First-principles data

## magnesium oxide in Fm-3m, PKA on the O sublattice, bonded to 6 Mg, 184-atom cell at 0 K, kicked about 3° off [110], 44° from pointing at a bonded neighbour, on a line that passes 0.2 Å from the O atom 3.0 Å ahead
r2SCAN molecular dynamics results
peak kinetic energy of any non-PKA atom (11.9 eV recoil): 1.6 eV
peak kinetic energy of any non-PKA atom (17.2 eV recoil): 2.9 eV
peak kinetic energy of any non-PKA atom (18.8 eV recoil): 3.1 eV
peak kinetic energy of any non-PKA atom (20.6 eV recoil): 3.2 eV

## silicon in Fd-3m, PKA on the Si sublattice, bonded to 4 Si, 144-atom cell at 0 K, kicked along [-1 -0.52 -0.09], 43° from pointing at a bonded neighbour, on a line that passes 1.2 Å from the Si atom 3.7 Å ahead
r2SCAN molecular dynamics results
peak kinetic energy of any non-PKA atom (20.6 eV recoil): 5.3 eV
peak kinetic energy of any non-PKA atom (24.8 eV recoil): 8.4 eV
peak kinetic energy of any non-PKA atom (29.7 eV recoil): 12.3 eV
peak kinetic energy of any non-PKA atom (32.6 eV recoil): 14.7 eV
peak kinetic energy of any non-PKA atom (35.7 eV recoil): 17.3 eV

## AlN in P63mc, recoiling N atom, wurtzite structure, bonded to 4 Al, 192-atom cell at 0 K, kicked along [0.19 0.81 -1 0.17], 14° from pointing at a bonded neighbour, on a line that passes 0.4 Å from the Al atom 1.8 Å ahead
r2SCAN molecular dynamics results
peak kinetic energy of any non-PKA atom (35.7 eV recoil): 19.4 eV
peak kinetic energy of any non-PKA atom (42.8 eV recoil): 23.6 eV
peak kinetic energy of any non-PKA atom (51.4 eV recoil): 28.4 eV
peak kinetic energy of any non-PKA atom (56.3 eV recoil): 31.2 eV
peak kinetic energy of any non-PKA atom (61.6 eV recoil): 34.0 eV

## alumina, PKA on the O sublattice, corundum structure, bonded to 4 Al, 190-atom cell at 0 K, kicked along [0.96 -1 0.04 0.74], 29° from pointing at a bonded neighbour, on a line that passes 0.8 Å from the O atom 2.6 Å ahead
r2SCAN molecular dynamics results
peak kinetic energy of any non-PKA atom (11.9 eV recoil): 2.8 eV
peak kinetic energy of any non-PKA atom (17.2 eV recoil): 4.1 eV
peak kinetic energy of any non-PKA atom (20.6 eV recoil): 4.9 eV
peak kinetic energy of any non-PKA atom (24.8 eV recoil): 5.8 eV
peak kinetic energy of any non-PKA atom (29.7 eV recoil): 6.8 eV
peak kinetic energy of any non-PKA atom (35.7 eV recoil): 7.9 eV

## disilicon dinitride oxide, PKA on the O sublattice, sinoite structure, axes c < b < a, bonded to 2 Si, 200-atom cell at 0 K, kicked about 3° off [0-10], 100° from pointing at a bonded neighbour
r2SCAN molecular dynamics results
peak kinetic energy of any non-PKA atom (11.9 eV recoil): 1.8 eV
peak kinetic energy of any non-PKA atom (13.1 eV recoil): 1.8 eV
peak kinetic energy of any non-PKA atom (14.3 eV recoil): 1.4 eV

## hafnium oxide, PKA on the O sublattice, monoclinic baddeleyite structure, axes a < b < c, β = 99°, bonded to 3 Hf, 192-atom cell at 0 K, kicked about 3° off the line of one of its bonds, away from that neighbour, 33° from pointing at a bonded neighbour, 112° from the c axis, on a line that passes 1.0 Å from the O atom 2.3 Å ahead
r2SCAN molecular dynamics results
peak kinetic energy of any non-PKA atom (11.9 eV recoil): 2.0 eV
peak kinetic energy of any non-PKA atom (17.2 eV recoil): 2.2 eV
peak kinetic energy of any non-PKA atom (24.8 eV recoil): 3.8 eV
peak kinetic energy of any non-PKA atom (27.1 eV recoil): 4.4 eV
peak kinetic energy of any non-PKA atom (29.7 eV recoil): 5.0 eV

## SiC in P63mc, recoiling Si atom, 4H polytype, on one of the polytype's inequivalent sites, bonded to 4 C, 192-atom cell at 0 K, kicked about 3° off [10-10], 17° from pointing at a bonded neighbour, on a line that passes 0.5 Å from the C atom 1.8 Å ahead
r2SCAN molecular dynamics results
peak kinetic energy of any non-PKA atom (29.7 eV recoil): 13.5 eV

## silica, PKA on the O sublattice, α-quartz structure, bonded to 2 Si, 180-atom cell at 0 K, kicked about 3° off [11-20], 22° from pointing at a bonded neighbour, on a line that passes 0.3 Å from the O atom 4.9 Å ahead
r2SCAN molecular dynamics results
peak kinetic energy of any non-PKA atom (11.9 eV recoil): 4.7 eV
peak kinetic energy of any non-PKA atom (14.3 eV recoil): 5.7 eV
peak kinetic energy of any non-PKA atom (17.2 eV recoil): 6.9 eV
peak kinetic energy of any non-PKA atom (20.6 eV recoil): 8.3 eV
peak kinetic energy of any non-PKA atom (24.8 eV recoil): 10.0 eV
peak kinetic energy of any non-PKA atom (29.7 eV recoil): 11.9 eV

## SiGe in F-43m, PKA on the Ge sublattice, bonded to 4 Si, 144-atom cell at 0 K, kicked about 3° off [100], 52° from pointing at a bonded neighbour, on a line that passes 1.8 Å from the Si atom 4.2 Å ahead
r2SCAN molecular dynamics results
peak kinetic energy of any non-PKA atom (17.2 eV recoil): 2.1 eV

## Ge in Fd-3m, recoiling Ge atom, bonded to 4 Ge, 144-atom cell at 0 K, kicked along [0.69 1 -0.38], 54° from pointing at a bonded neighbour, on a line that passes 1.3 Å from the Ge atom 4.5 Å ahead
r2SCAN molecular dynamics results
peak kinetic energy of any non-PKA atom (20.6 eV recoil): 2.6 eV
peak kinetic energy of any non-PKA atom (24.8 eV recoil): 4.3 eV
peak kinetic energy of any non-PKA atom (27.1 eV recoil): 5.3 eV
peak kinetic energy of any non-PKA atom (29.7 eV recoil): 6.5 eV

## silicon nitride, PKA on the Si sublattice, β-Si3N4 structure, bonded to 4 N, 182-atom cell at 0 K, kicked along [0.18 -0.36 0.18 -1], 49° from pointing at a bonded neighbour, on a line that passes 0.8 Å from the Si atom 4.1 Å ahead
r2SCAN molecular dynamics results
peak kinetic energy of any non-PKA atom (11.9 eV recoil): 1.2 eV
peak kinetic energy of any non-PKA atom (14.3 eV recoil): 2.3 eV
peak kinetic energy of any non-PKA atom (17.2 eV recoil): 1.9 eV
peak kinetic energy of any non-PKA atom (20.6 eV recoil): 1.7 eV
peak kinetic energy of any non-PKA atom (24.8 eV recoil): 1.7 eV
peak kinetic energy of any non-PKA atom (29.7 eV recoil): 1.9 eV